{"formula": "the gas-phase protolysis Sn(NH2)Cl + NH3 → Sn(NH2)2 + HCl", "xc": "collision-limit rate theory on PBE0-D3(BJ)//ωB97X-D3(BJ)", "remark": "the same calculation in ωB97M-V missed its lab check on rates; no saddle was found, and the real rate may be far lower", "decadic logarithm of an upper limit on the reaction rate constant in cm³ per molecule per second at 100 °C in the high-pressure limit": -24.3, "decadic logarithm of an upper limit on the reaction rate constant in cm³ per molecule per second at 200 °C in the high-pressure limit": -21.2, "decadic logarithm of an upper limit on the reaction rate constant in cm³ per molecule per second at 300 °C in the high-pressure limit": -19.0, "decadic logarithm of an upper limit on the reaction rate constant in cm³ per molecule per second at 400 °C in the high-pressure limit": -17.5}
{"formula": "perovskite BaTiO3 with 1 Zn for Ti and 2 La for Ba in 8 formula units", "case": "lowest arrangement found, stress-free, space group Cm, pseudocubic axes a ≤ b ≤ c", "xc": "PBEsol", "remark": "not checked against measurements; the cell is polar, so this may be a frozen ferroelectric's response; includes local shifts around the defects", "point-charge polarization with formal ionic charges [μC/cm²]": 21.2}